Simulation summary

Task: estimate the DFT-PBEsol result for MgGeN2 (#156) (biaxially strained by +1.6% in the ordered crystal's own (0001) plane).
Answer: cell parameter a 3.260 angstrom and cell length c 5.328 angstrom

Task: estimate the DFT-PBEsol result for a (10-10)-oriented hcp Ir surface (#194) (slab thickness = 14.1 Å).
Answer: work function Φ 5.58 eV
Measurements on Ir (phase not stated) find a work function of 5.4 eV (zero-temperature intercept of linear fit in T).

Task: estimate the DFT-r2SCAN result for SrHBr (#129).
Answer: theoretical lowest direct bandgap 4.263 eV

Task: estimate the revPBE result for the (11-20) surface of zirconium rhodium bismuth antimonide Zr2Rh2BiSb (#160) (slab thickness = 9.0 Å).
Answer: electron affinity (EA) 3.62 eV

Task: estimate the PET-OMat-S (machine-learned potential) result for the (010) surface of Ta2Mo2AsP3 (Cm) (8.3 Å film).
Answer: surface energy 2.24 J/m²

Task: estimate the DFT-r2SCAN result for Pt3Hg intermetallic (#221).
Answer: electronic density of states near the Fermi level (within about 0.4 eV) 0.845 states/eV per atom

Task: estimate the DFT-PBE result for the (001) surface of europium telluride EuTe (#225) (slab thickness = 15.9 Å) (remark: doubtful: so small a gap may close between the k-points).
Answer: theoretical band-gap energy 0.04 eV
When bulk EuTe (NaCl structure, Fm-3m) is measured, the optical gap is 2.0 eV (300 K, absorption edge, optical absorption).

Task: estimate the vdW-DF2 result for 3R-MoS2 (#160).
Answer: theoretical band-gap energy 0.73 eV

Q: What does DFT-PBEsol give for a neutral Sn-site vacancy (4-fold site) in Sn2Ge3SiN8 (#8) (28-site supercell)?
A: The mean radial displacement of the defect's first coordination shell (positive outward) is 0.072 angstrom and the max. displacement of host atoms is 0.144 angstrom.

Task: estimate the DFT (LDA) result for Sr2Br3I (P-6m2).
Answer: cell volume per atom 45.4 A^3/atom

Q: What does DFT-PBEsol give for a (010)-oriented SnSi2Ge3 surface (#44) (film thickness: 12.1 Å, termination: H)?
A: The slab thickness between the outermost non-H nuclei is 10.29 angstrom and the smallest separation between two non-hydrogen atoms is 2.391 angstrom.

Task: estimate the RPBE result for the (110) surface of ZrCrRu2 (P4/mmm) (4.5 Å film).
Answer: electronic density of states near the Fermi level (within about 0.2 eV) 1.220 states/eV per atom, spin polarization ratio near the Fermi energy 44.09 % and maximum atom-resolved spin moment 2.765 Bohr magnetons

Task: estimate the MACE-MPA-0 (machine-learned potential) result for Hf2TiC2O (#139).
Answer: cell volume per atom 11.6 A^3/atom

Q: What does PET-OMat-S (machine-learned potential) give for a (11-20)-oriented PbCdSeTe surface (#160) (slab thickness = 4.4 Å)?
A: The surface energy is 0.09 J/m².

Q: What does DFT-PBEsol give for theta-Al2O3?
A: The E_form is -3.06 eV/atom.
In the lab, Al2O3 (α, R-3c) shows a formation enthalpy of -1675.7 kJ/mol.

Task: estimate the DFT-PBE result for the (11-20) surface of Y3AlN4 (R-3m) (6.7 Å film) (remark: doubtful: it includes the strain energy of another functional's geometry).
Answer: surface energy 1.64 J/m²